Simulation summary

According to rev-vdW-DF2, an ordered monolayer of the carboxylic acid C19H38O2 (R-COOH → RCOO* + ½ H2, R = octadecyl) on bare Al(111) (4.84 molecules per nm², 1 per cell) has a number of gauche dihedrals in the tail chains of 0 per cell, a number of adsorbate–surface bonds averaged over the molecules of 2 per molecule and an average O–Al bond length (molecule–surface) of 1.93 Å.